DFT results

formula; space group; system; functional; electronic permittivity, as AMSET was given it
hexagonal GaP; -; temperature: 900, bands: hse06, carriers: electrons, doping: 19; perturbation theory (r²SCAN); 9.2
LuCuZnAs2; P3m1; temperature: 900, bands: hse06, carriers: holes, doping: 19; perturbation theory (r²SCAN); 16.4